LAK on r2SCAN geometries predicts that an O atom (bonded to 2 In and 1 Ga; 3.03 Å from the defect) at interstitial H (charge -1; as a hydroxyl; nearest metals Ga at 2.3 Å, In at 2.5 Å, Ga at 2.5 Å, In at 2.6 Å and In at 2.9 Å) in amorphous indium gallium zinc oxide with an atomic ratio of In:Ga:Zn = 3:2:1 (remark: such values missed their lab check; a learned potential made the glass; metals trap two of the electrons, and in HSE06 such forms are almost never as stable as charge +1; includes a lasting rearrangement of the glass) has a ¹⁷O C_Q of 4.96 MHz.